DFT results

| Formula | Symmetry | Theory | net spin moment [μB/atom] |
|---|---|---|---|
| Hf2BrCl | R3m | PBE | 0.00 |
| LiBaIn4 | Pmma | r²SCAN | 0.00 |
| Tl₄Ba | I4/mmm | r²SCAN | 0.00 |
| SnGaAgS₄ | I-4 | r²SCAN | 0.00 |
| VLiSe₂ | P6₃/mmc | r²SCAN | 0.00 |
| hafnium nitride iodide (HfNI) | Cmcm | r2SCAN+D4 | 0.00 |
| RhPdSi | F-43m | PBEsol | 0.00 |
| BeSiSb2 | P-4m2 | r²SCAN | 0.00 |